First-principles data

With r2SCAN, we obtain for rock-salt NaF (Fm-3m) a harmonic heat capacity per volume at 298 K by r2SCAN of 3.06 MJ/(m³·K).